| Compound | Case | Theory | Remark | Result |
|---|---|---|---|---|
| TiO2 (anatase, 8 f.u.) with Ti partially replaced by 1 In and 1 Sb | most stable configuration found, cell and ions fully relaxed, P1 symmetry, ideal anatase axes (a ≤ b), single-domain response at fixed strain, T = 0 K | r2SCAN+rVV10 with PBEsol's Born charges and ε∞ | this method missed its lab check; the cell is polar, so this may be a frozen ferroelectric's response | min. principal dielectric constant (static) 21.2; intermediate principal value of the static permittivity tensor 56.8; largest principal component of the total (electronic + ionic) static dielectric tensor 67.0 |
| reaction Al(CH3CH(CH2)CH3)(N(CH3)2)* → Al(N(CH3)2)* + CH3CH(CH2)CH3* on Al-terminated γ-TiAl(110) | - | optB88-vdW//rev-vdW-DF2 | the same calculation in rev-vdW-DF2 missed its lab check; the top lies below the separated reactants or products | intrinsic activation energy of the surface step, from the adsorbed reactant 0.83 eV |
| hydroxylated monoclinic ZrO2(-111), with 4.5 bridging OH per nm² | C atom (in C6H13S; bonded to 2 H and 2 C; one of 4 alike) of reacted HexSH (split into C6H13S (on Zr) and H (on O)), coverage 0.75 per nm² | PBEsol ΔSCF on r2SCAN+rVV10 geometries | its lab check passed, but had no case like this; other products may be lower | BE(C 1s) relative to E_vac of the surface prior to adsorption (single-line experimental calibration) 289.26 eV |
| amorphous mixed oxide of indium, gallium and zinc in the atomic proportions 1:3:6 | O atom (bonded to 1 Ga and 3 Zn; 2.99 Å from the defect) at an O vacancy holding two H (charge 0; as two H on metals; the missing O was bonded to 1 Ga and 3 Zn; nearest metals Ga at 1.9 Å, Zn at 2.0 Å, Zn at 2.0 Å, Zn at 2.3 Å and Ga at 3.4 Å) | LAK on r2SCAN geometries | such values missed their lab check; a learned potential made the glass | ¹⁷O quadrupole coupling constant (C_Q) -2.68 MHz |
| electron-induced dipolar dissociation of gaseous Pt(O2CH)2 into Pt(O2CH)⁺ and O2CH⁻ | - | ωB97M-V//ωB97X-D3(BJ) | not checked against measurements | 0 K thermochemical threshold energy 9.70 eV |
| MoCl5(ads) → MoCl4(ads) + Cl(ads) on Mo(110) at a H precoverage of 10.7 nm⁻² | supercell area of 1.12 nm² | rev-vdW-DF2 | this method missed its lab check on clean surfaces' barriers; the saddle has no imaginary mode on a rigid slab; the layer rearranges into a higher form than its reference, and a lower one may exist | apparent activation barrier, referenced to the gas-phase reactant -4.76 eV |
| clean GaAs(111)B(2×2) slab | reaction H2(g) → H* + H* (dissociative adsorption) at two atoms of one trimer (bare As and bare As), 1.66 nm² supercell | HSE06-D3(BJ)//r2SCAN+rVV10 | r2SCAN+rVV10 missed its lab check on barriers | activation barrier relative to the adsorbed state 2.12 eV; E_TS − E(separated reactants) 2.04 eV; reverse barrier height E_b,rev 1.96 eV |
| Si–O bond cleavage in Si(OH)3-OSiH3 (a cluster model of SiO2) by NH3 in aqueous solution | 3 additional explicit water molecules, 1 M etchant, associative mechanism | DLPNO-CCSD(T)/CBS//B3LYP-D4 plus ωB97M-V/SMD solvation | this method missed its lab check | ΔG of the reactant complex vs. separated reactants (25 °C) 30.6 kJ/mol; Gibbs free energy of the first transition state (Si-N bond formation) relative to the separated reactants at 25 °C 56.1 kJ/mol; Gibbs free energy of the intermediate (adduct) relative to the separated reactants at 25 °C 43.2 kJ/mol; Gibbs free energy of TS2 (Si–O bond cleavage) relative to the separated reactants at 25 °C 124.9 kJ/mol; product-complex free energy at 25 °C, referenced to the free reactants 83.6 kJ/mol |